Calculated properties

- RhBe in P213: DFT (r2SCAN) volume 11.0 Å³ per atom